DFT results

At the r²SCAN level, ordered Hg<sub>0.75</sub>Zn<sub>0.25</sub>S<sub>0.25</sub>Te<sub>0.75</sub> (R3m, #160) (remark: without LO-TO splitting) shows a highest optical phonon frequency at Γ of 246 cm-1.